crystal & system & method & remark & log10(equilibrium coverage) of the molecularly adsorbed species at 250 °C, as a fraction of sites and with reactions neglected \\
\hline
Cl-terminated monoclinic HfO2(-111) (2.3 terminal and 6.9 bridging Cl nm⁻²) & aniline adsorbed, 1.31 nm² supercell, gas pressure 10 Pa & transition-state theory on HSE06-D3(BJ)//r2SCAN+rVV10 & not checked against measurements; includes the strain of a crowded layer & -6.6 \\